First-principles data

Crystal & Symmetry & System & Functional & Remark & Result \\
\hline
RbNaTeCl6 & P312 & -2.4% uniaxial strain along [1-100] & r2SCAN+D3(BJ) & - & mean electronic relative permittivity 2.849; long-wavelength refractive index (mean over directions) 1.688 \\
La$_{2}$C$_{2}$SO & #8 & - & r2SCAN+D3(BJ) & - & mean electronic relative permittivity 4.824; long-wavelength refractive index (mean over directions) 2.196 \\
Na$_{2}$SrOsO$_{6}$ & #225 & - & r2SCAN+D3(BJ) & doubtful & mean electronic relative permittivity 4.110; long-wavelength refractive index (mean over directions) 2.027 \\
Rb$_{4}$Li$_{4}$Te$_{3}$Se & #107 & - & DFT-PBEsol & - & mean electronic relative permittivity 4.511; long-wavelength refractive index (mean over directions) 2.124; birefringence (extraordinary less ordinary index) -0.084 \\
InAlMo$_{2}$O$_{8}$ & #164 & biaxial ε$_{∥}$ = -0.5%, (0001) plane & DFT-PBEsol & - & mean electronic relative permittivity 3.692; long-wavelength refractive index (mean over directions) 1.921; birefringence (extraordinary less ordinary index) -0.093 \\
K$_{6}$Au$_{2}$Se$_{3}$S & #146 & - & DFT-r2SCAN & - & mean electronic relative permittivity 3.491; long-wavelength refractive index (mean over directions) 1.868; birefringence (extraordinary less ordinary index) 0.360 \\
BaCaIn2Al2Te8 & P422 & -3% biaxial strain in the (001) plane, other dimensions held & DFT-PBEsol & doubtful & mean electronic relative permittivity 10.08; long-wavelength refractive index (mean over directions) 3.175 \\
Li2CaSi & F-43m & - & DFT-PBEsol & doubtful & mean electronic relative permittivity 15.02; long-wavelength refractive index (mean over directions) 3.875 \\
CaO$_{3}$ & #41 & biaxial ε$_{∥}$ = +1.5%, (001) plane & AK13 & - & mean electronic relative permittivity 2.722; long-wavelength refractive index (mean over directions) 1.650 \\
Cs$_{2}$K$_{2}$AgAuSb$_{2}$ & #2 & - & DFT-PBEsol & doubtful & mean electronic relative permittivity 7.603; long-wavelength refractive index (mean over directions) 2.757 \\
K$_{4}$SSe & #166 & - & DFT-r2SCAN & - & mean electronic relative permittivity 2.997; long-wavelength refractive index (mean over directions) 1.731; birefringence (extraordinary less ordinary index) -0.001 \\
CdZn$_{3}$Te$_{4}$ & #115 & biaxial ε$_{∥}$ = +1.6%, (001) plane & DFT-PBEsol & doubtful & mean electronic relative permittivity 9.168; long-wavelength refractive index (mean over directions) 3.028 \\